compound, space group, method, result
tetragonal Mg3 Pt12 Sn1, P4/mmm, DFT (r2SCAN), real part ε_1 of the complex permittivity for 633 nm light -4.9; imaginary dielectric function ε_2(633 nm) 36
EuMg(CO3)2, R-3, DFT (r2SCAN), C–O nearest-neighbor distance 1.29 Å; Mg–O nearest-neighbor distance 2.07 Å; Eu–O nearest-neighbor distance 2.55 Å
trigonal Fe2 I8 Li1 Rb1, P-3, hybrid DFT (HSE06), computed bandgap energy 2.22 eV
La5InSe8, I-4, r2SCAN+rVV10, mean Bader atomic volume of lanthanum 21.5 Å^3; mean Bader atomic volume of indium 24.7 Å^3; mean Bader atomic volume of selenium 30.7 Å^3
tetragonal ordered Ba2In0.5Ga0.5, P4/mmm, r2SCAN+rVV10, ρ_calc 4.52 g/cm^3
VRu6Si5, Cmmm, DFT (r2SCAN), logarithmic derivative of the magnetic moment with respect to volume 0.99; bulk modulus B 276 GPa
Sr2PtZn3Ge4, P-4m2, DFT (r2SCAN), volume-normalized absorption cross section of a small nanosphere in water (400–700 nm) 18 μm²/μm³; volume-normalized absorption cross section of a small nanosphere in water (700–1350 nm) 6.5 μm²/μm³
monoclinic Co1 Ni1 S4, P21/c, DFT (r2SCAN), C11 220 GPa; C12 54.3 GPa; C13 54.0 GPa; C22 180 GPa; C23 71.1 GPa; C33 175 GPa